Calculated properties

[DFT (r2SCAN)] LiCa2In (Fm-3m): bulk modulus = 30 GPa